Computed values

| formula | case | theory | remark | result |
|---|---|---|---|---|
| gaseous ClCN | name: cyanogen chloride | binary-encounter-Bethe (BEB) theory on G0W0 levels//ωB97X-D3(BJ) | not checked against measurements | total EI cross section (15 eV) 0.393 Å²; total EI cross section (20 eV) 1.70 Å²; total EI cross section (30 eV) 3.76 Å²; total EI cross section (50 eV) 5.63 Å²; total EI cross section (70 eV) 6.12 Å²; total EI cross section (100 eV) 6.06 Å² |
| gaseous CrOF4 | name: tetrafluorooxochromium | binary-encounter-Bethe (BEB) theory on Hartree-Fock orbitals with an ωB97M-V threshold | not checked against measurements; its ionization threshold is unsure | total EI cross section (15 eV) 0.0155 Å²; total EI cross section (20 eV) 0.393 Å²; total EI cross section (30 eV) 2.55 Å² |